Simulation summary

When BCl3 adsorbed on hydroxylated monoclinic HfO2(-111), with 2.3 terminal OH, 2.3 bridging OH and 2.3 H2O per nm² (coverage 0.76 per nm², intact) is calculated with HSE06-D3//r2SCAN+rVV10 (remark: not checked against measurements; partly dissociated, with a bond stretched by over 18%; a bond of the surface opens), the binding energy to the surface (negative if bound) is -2.20 eV. We ran transition-state theory on rev-vdW-DF2//r2SCAN+rVV10 on the reaction [C2H3O2]* + Ru(tmm)(CO)3 → [C2H3O2]Ru(tmm)(CO)2* + CO (Ru(tmm)(CO)3 = tricarbonyl(trimethylenemethane)ruthenium) at a full inhibitor layer of acetic acid (bound by AcOH + OH* → C2H3O2* + H2O; 3.4 per nm²) on model native oxide of W: a-WO3, 4.1 OH nm⁻² (1.46 nm² surface unit cell, gas-phase pressure of 10 Pa) (remark: not checked against measurements; an unconfirmed saddle; one patch of a glass that a learned potential made; with estimated vibrations) and found that its lg(r_net / s⁻¹) per site, competing pathways excluded, T = 150 °C is -18.1, its lg(r_net / s⁻¹) per site, competing pathways excluded, T = 250 °C is -14.7 and its lg(r_net / s⁻¹) per site, competing pathways excluded, T = 350 °C is -12.5. We ran HSE on a Vac_O center in α-alumina (charge +1, spin 1/2, about C2 symmetry, nucleus: Al with 5 O at 1.84 to 1.95 Å, with the most spin, mean of 2 alike) (remark: the isotropic part lacks core polarization) and found that its isotropic component of the aluminum-27 hyperfine interaction is 140 MHz and its ²⁷Al dipolar hyperfine coupling b (A∥ = a_iso + 2b) is 12.8 MHz. We ran LAK + Boltzmann transport with a constant mean free path on tetragonal Ni12P5 (DFT-r2SCAN optimised crystal structure) (remark: the same calculation in r2SCAN missed its lab check) and found that its low-field ordinary Hall constant at 295 K for a field applied along the a direction (positive if hole-like) is 0.519 ×10⁻¹⁰ m³/C, its RH (ordinary, B → 0, B ∥ c, T = 295 K, negative if electron-like) is 0.341 ×10⁻¹⁰ m³/C and its ordinary Hall coefficient R0 in the weak-field limit at 295 K, averaged over directions (negative for electron-like carriers) is 0.460 ×10⁻¹⁰ m³/C. We ran scalar-relativistic LDA on an isolated pair of neutral Na and Cr atoms (lowest electronic state found, head-on collision, by centre-of-mass energy) (remark: not checked against measurements) and found that its turning-point distance for a collision energy of 1000 eV is 0.4114 angstrom and its turning-point distance for a collision energy of 3000 eV is 0.2611 angstrom. We ran GGA-PBEsol on Ta/N co-substituted rutile TiO2 (2 Ti-site Ta and 2 O-site N per 8 f.u.) (lowest-energy configuration found, relaxed to zero stress, space group P1, parent rutile axes with a ≤ b) (remark: not checked against measurements; undoped rutile TiO2 comes out much too soft; includes local shifts around the defects) and found that its mean Ti polar displacement ⟨ua⟩ is 0.036 angstrom, its mean Ti polar displacement along the b axis is 0.022 angstrom and its average polar displacement of Ti along c is 0.057 angstrom. When a W_Ge center in alpha-germanium (most stable geometry for each charge state) is calculated with DD-r2SCAN, the one third of the trace of the isotropic elastic dipole tensor, Tr(P)/3, in the 0 charge state (positive if the defect expands the lattice) is 2.3 eV. When the reaction Hf(PMe3)* + 4 F* → Hf vacancy + HfF4(PMe3)(g) at a top Hf atom (originally bonded to 6 F) on glassy HfF4 (surface unit cell of 1.39 nm²) is calculated with r2SCAN+rVV10 (remark: not checked against measurements; one site of one small amorphous model), the E_des of the etch product is 3.63 eV. We ran r2SCAN+rVV10 on the band of the antisymmetric As-H stretch of AsH2 bonded to Si (one mode per cell) at the reacting site after the step AsH3(g) → AsH2* + H* (at the two atoms of one dimer (bare Si and bare Si)) on clean Si0.5Ge0.5(001)-2×1 (2.5 nm² supercell) (remark: the product may have lower forms) and found that its d_avg of the bonds involved in the stretching mode is 1.525 angstrom and its Cartesian interatomic force constant along the bond is 16.4 eV/Å². When one P atom on free-standing monolayer h-BN with a divacancy (where it lands) is calculated with RPBE-D3(0) on r2SCAN+rVV10 geometries (remark: bonds of the sheet break open), the magnetic moment from the integrated net spin density is 1 μ_B. When adsorbed CH3CH2CH2CH on W(110) is calculated with rev-vdW-DF2 (remark: this method missed its lab check), the ΔEf [CH4(g)/H2(g) reference] is 1.59 eV. When the recoil ejection of SiF3 from the surface of Si(100)-(2×1), with one H on each dimer atom, then modified (added HF: 2.5 per nm²) (kick along the outward normal to the group SiF3 as a whole, which has 1 Si-Si bond to the surface and whose Si lies 0.93 Å below the highest atom, 1.18 nm² cell at 0 K, one trajectory after a recoil of 4.07 eV) is calculated with r2SCAN molecular dynamics, the Δr_max of the slab atoms as the ejected SiF3 comes clear is 0.57 angstrom. We ran ωB97M-V//r2SCAN+rVV10 on BuSH adsorbed on amorphous SiO2 with 4.1 Si-CH3 per nm² (coverage 0.69 × 10¹⁴ cm⁻², molecular state) (remark: not checked against measurements; one small patch, and a learned potential made the glass) and found that its binding energy to the surface (negative if bound) is -0.66 eV. When the reaction Ru(C6H6)(chd)(g) + 3 CH3OH(g) → Ru(s) + 2 cyclo[CH2CH2CH2CH2CHCH](g) + 3 HCHO(g) (chd: 1,3-cyclohexadiene) is calculated with CCSD(T) with measured sublimation enthalpies, the ΔHr at 298 K is 0.14 eV. We ran r2SCAN+rVV10 on monoclinic (P21/c) ZrO2 with Y on 9.38% of the cation sites and V on 9.38% of the cation sites (stress-free, one quasi-random Zr26Y3V3O64 cell) and found that its direction-averaged clamped-strain static permittivity is 22.8, its minimum principal static dielectric constant (clamped, constant strain) is 17.8, its median principal value of the static relative permittivity tensor, constant strain is 24.2 and its ε_max^S (static, largest principal value) is 26.2. We ran B3LYP-D4/C-PCM on the intermediate in the aqueous oxidation of the Si-Si bond of SiH2(OH)-Si(OH)3 (a cluster model of silicon) by H2O2 (3 further explicit waters, etchant at 1 mol/L, multistep oxidation; at this point: adduct) and found that its length of the Si–Si bond to the leaving group is 2.349 angstrom. We ran scalar-relativistic r2SCAN on an isolated C⁰–Cu⁰ atom pair (lowest-energy spin-unrestricted solution found) and found that its difference between the numbers of majority- and minority-spin electrons at 0.125 Å is 1, its difference between the numbers of majority- and minority-spin electrons at 0.15 Å is 1, its difference between the numbers of majority- and minority-spin electrons at 0.2 Å is 1, its difference between the numbers of majority- and minority-spin electrons at 0.25 Å is 1, its difference between the numbers of majority- and minority-spin electrons at 0.3 Å is 1 and its difference between the numbers of majority- and minority-spin electrons at 0.35 Å is 1. When an In atom (with a share of the trapped electrons; neighbours O at 2.17, 2.18, 2.19, 2.49 and 2.53 Å; nearest metal Zn at 2.98 Å; 1.95 Å from the defect) at an O vacancy (charge 0; the missing O was bonded to 2 In and 2 Zn; nearest metals Zn at 1.6 Å, In at 2.0 Å, Zn at 2.1 Å, In at 2.3 Å and Zn at 3.4 Å) in amorphous indium zinc oxide with an atomic In:Zn ratio of 1:1 is calculated with HSE06 on r2SCAN geometries (remark: such values missed their lab check, which had only other elements; a learned potential made the glass; it may ionize in a larger cell), the ¹¹⁵In nuclear quadrupole coupling constant (C_Q) is 209 MHz and the asymmetry parameter of the nuclear quadrupole interaction is 0.24. When polar orthorhombic (Pca21) Hf0.5Zr0.5O2 with Sn on 12.5% of the cation sites (stress-free, one quasi-random Hf14Zr14Sn4O64 cell, uniform polarization reversal with the polar and spacer layers swapping roles) is calculated with DFT-LDA (remark: not checked against measurements), the polarisation switching barrier is 96.1 meV per formula unit, the E_reversed − E_initial (dopants fixed in place) is 1.4 meV per formula unit and the spontaneous polarisation along c, taken as half the switched charge is 53.4 μC/cm². We ran HSE06 on r2SCAN+rVV10 geometries on a free-standing (001) slab of polar orthorhombic (Pca21) Hf0.5Zr0.5O2 with 4 cation layers (Ps along c, interleaved Hf and Zr atomic layers, H⁺(ads) on the negative surface and OH⁻(ads) on the positive, 1 each per 26 Å² cell) (remark: this method missed its lab check; sensitive to the arrangement of H; the k-mesh can miss a band edge) and found that its ionisation energy I from bulk Ev at the surface with positive bound charge is 7.67 eV and its ionisation energy from the bulk band edge (polarisation's negative face) is 7.61 eV. We ran ωB97M-V//ωB97X-D3(BJ) on the gas-phase dissociation Ir(MeCp)(C2H4)2⁺ → Ir(C2H4)2⁺ + MeCp (remark: not checked against measurements; a ground state's spin is unsure) and found that its dissociation energy (T = 0 K) is 4.47 eV. When the gas-phase reaction AlH2(OiPr) → AlH + iPrOH is calculated with ωB97M(2)//PBE0-D3(BJ) (remark: not checked against measurements), the ΔH‡_298K for a single step is 299.4 kJ/mol. We ran RPBE on r2SCAN geometries on slip by 1/3[-12-10] on the (10-11) plane in rhenium (space group P63/mmc, #194) (remark: not checked against measurements) and found that its unstable stacking energy, atoms relaxed laterally as well as along the fault normal is 1150 mJ/m². We ran r2SCAN-D4//ωB97X-D3(BJ) on the gas-phase dissociation GeH(NMe2)2 → Ge(NMe2)2 + H (remark: not checked against measurements) and found that its bond dissociation energy D_0 is 1.44 eV. When S in place of one Mo atom 1.5 Å below the Si-terminated Mo3Si(110) surface (S relaxes off the site) is calculated with rev-vdW-DF2, the vertical position of S above the clean surface's outermost atoms is -0.30 angstrom, the S displacement from the ideal lattice site is 1.23 angstrom, the distance from the sulfur atom to its nearest silicon neighbor is 2.40 angstrom, the distance from the sulfur atom to its nearest molybdenum neighbor is 2.54 angstrom, the partial charge on S from Bader analysis is -0.95 e and the maximum relaxation distance of any host atom is 0.23 angstrom. When C at the asymmetric 52.2° grain boundary (3 -4 0)/(2 -11 10) (Σ75) in CsCl-type NiAl (lowest arrangement found, 3.25 solute atoms per nm²) is calculated with r²SCAN (remark: not checked against measurements; the solute changed the boundary's structure), the segregation energy averaged over the solute atoms (from the most favourable site in bulk NiAl, negative for binding) is -1.95 eV. When Zr in place of one Ir atom 0.3 Å below the Al/Ir-terminated IrAl(110) surface is calculated with rev-vdW-DF2, the vertical position of Zr above the clean surface's outermost atoms is 0.07 angstrom, the Zr displacement from the ideal lattice site is 0.33 angstrom, the distance from the zirconium atom to its nearest iridium neighbor is 2.70 angstrom, the distance from the zirconium atom to its nearest aluminum neighbor is 2.87 angstrom, the partial charge on Zr from Bader analysis is 1.29 e and the maximum relaxation distance of any host atom is 0.33 angstrom. We ran transition-state theory on r2SCAN+rVV10 on the reaction MeSO3H → O3SMe* + H* (by O-H scission; MeSO3H = methanesulfonic acid) on bare Mo(110) surface (1.12 nm² surface unit cell, gas-phase pressure of 10 Pa) (remark: this method missed its lab check on sticking probabilities; a lower, reacted state exists; an upper limit; no saddle was found) and found that its log10 of the reactive sticking coefficient at 250 °C is 0.0. When gaseous Zn(MeCp)2 (name: bis(methylcyclopentadienyl)zinc) is calculated with binary-encounter-Bethe (BEB) theory on Hartree-Fock orbitals with an ωB97M-V threshold (remark: not checked against measurements), the total EI cross section (50 eV) is 28.0 Å², the total EI cross section (70 eV) is 29.6 Å², the total EI cross section (100 eV) is 28.9 Å², the total EI cross section (200 eV) is 23.2 Å², the total EI cross section (500 eV) is 13.9 Å² and the total EI cross section (1000 eV) is 8.52 Å². We ran rev-vdW-DF2 on an adlayer of atomic Br on N-terminated ε-TaN(10-11) (1.12 nm² cell) (remark: not checked against measurements; the surface itself rearranges) and found that its average formation energy per adsorbate at a coverage of 8.9 nm⁻², relative to gas-phase Br2 is -1.92 eV and its average formation energy per adsorbate at a coverage of 10.7 nm⁻², relative to gas-phase Br2 is -1.53 eV. When the surface reaction CH3CH2CH2CH(ads) → CH3CH2CH2C(ads) + H(ads) on C49-TiSi2(021) with Si termination (lattice parameters a < c < b) is calculated with RPBE//rev-vdW-DF2 (remark: not checked against measurements), the reaction energy E_rxn, non-interacting separate adsorbates is -0.23 eV. When the reaction [C4H10O3Si]H* + HfCp(NMe2)3 → [C4H10O3Si]Hf(C5H5)(NMe2)2* + HNMe2 (HfCp(NMe2)3 = (cyclopentadienyl)tris(dimethylamido)hafnium) at a full inhibitor layer of butyltrihydroxysilane (bound by Si(nBu)(OH)3 + NH2* → SiC4H11O3* + NH3; 3.4 per nm²) on a-Si3N4 with an areal density of 4.3 per nm² for NH2 and 4.3 per nm² for NH (1.16 nm² surface unit cell, gas-phase pressure of 10 Pa) is calculated with transition-state theory on optB88-vdW//r2SCAN+rVV10 (remark: not checked against measurements; an unconfirmed saddle; its edge-sharing tetrahedra may be unusually reactive; one patch of a glass that a learned potential made; the separated products may be too high; the slab has a lower form; with estimated vibrations), the lg(r_net / s⁻¹) per site, competing pathways excluded, T = 150 °C is -4.2, the lg(r_net / s⁻¹) per site, competing pathways excluded, T = 250 °C is -4.6 and the lg(r_net / s⁻¹) per site, competing pathways excluded, T = 350 °C is -4.8.